First-principles data

crystal; symmetry; case; functional; remark; E_vac − E_VBM [eV]
Sc2S3; Fddd; (010) surface, 10.3 Å film; HSE06 hybrid DFT; -; 6.19
FrSeO2F; P21/m; (010) surface, 16.5 Å film; DFT (PBEsol); doubtful: the cell isn't fully relaxed; 6.59
Cs₂UBr₆; Fm3̄m; (111) facet, 6.4 Å thin film; r2SCAN meta-GGA; doubtful: the run may have ended in a false, metastable or unconverged electronic or spin state; 4.67
ZnInNO; Pmc2₁; (010) facet, 17.4 Å thin film; HSE06 hybrid DFT; -; 6.05
CaHfO3; R-3; (11-20) surface, 11.0 Å film; HSE06 hybrid DFT; -; 7.04
Tl₂Cu₂SnSe₄; Fmm2; (110) facet, 16.0 Å thin film; DFT (PBEsol); -; 5.14
ZnBi₂O₆; P3̄1m; (101̄1) facet, 9.7 Å thin film; optPBE-vdW; -; 7.49
BiNbO₄; Cmc2₁; (110) facet, 11.3 Å thin film; HLE17; -; 8.01
Rb₂AuCuTe₂; C2/m; (010) facet, 8.1 Å thin film; HSE06 hybrid DFT; -; 3.67
SrRhF₆; R3̄m; (112̄0) facet, 7.2 Å thin film; HISS; doubtful: this k-mesh is coarse for a metal; 10.41
Ba2PdPH; P21/m; (010) surface, 4.4 Å film; EV93; -; 2.44
Sc2SbBi; Pbcm; (010) surface, 3.6 Å film; HSE06 hybrid DFT; -; 5.27
Ge₂Si; I4₁/amd; (101) facet, 3.9 Å film with H-terminated surfaces; HSE06@PBE; -; 5.32
Ga₂NAs; R3m; (112̄0) facet, 5.4 Å thin film; DFT-LDA; -; 5.16
2H-Si; -; (101̄1) facet, 10.3 Å film with H-terminated surfaces; TASK; -; 4.71
SnSSe; P63mc; sheet, 1 layer; DFT-LDA; doubtful; 6.55
Ba₂SnBi₂; Cmc2₁; (100) facet, 9.4 Å thin film; r2SCAN meta-GGA; -; 3.04
NaAg₂TlSe₂; P3̄m1; (112̄0) facet, 11.1 Å thin film; MS1; -; 4.52
BaYNO; Pca2₁; (110) facet, 10.9 Å thin film; HLE17; -; 2.86
Ba₂MgH₆; Fm3̄m; (111) facet, 4.6 Å thin film; rev-vdW-DF2; -; 4.13
16H polytype of CdI₂; P6₃mc; sheet, 1-layer-thick film; rev-vdW-DF2; -; 6.49
LiCaAs; -; (001) film, film thickness ~8 Å; DFT-LDA; -; 2.89
Mg2PbS3; P-3m1; (11-20) surface, 5.7 Å film; HISS; -; 5.03
BeTlBr₃; C2/m; (001) facet, 5.4 Å thin film; HSE06 hybrid DFT; -; 7.32